DFT results

r2SCAN+U run on Co2GaF7 [P63/mmc] finished: magnetic moment per atom = 0.00 Bohr magnetons per atom
r2SCAN+rVV10 run on V3Sb4 [C2/m] finished: magnetic moment per atom = 0.08 Bohr magnetons per atom
r²SCAN run on Mn4WN5 [No. 82] finished: G-modulus = 46 GPa, E = 123 GPa
r²SCAN run on LiY [No. 63] finished: mass density = 2.91 g/cm3, E_compound − E_competing phases = 35 meV per atom, E_coh per atom = 2.81 eV per atom, Fermi-level density of states = 0.59 per eV per atom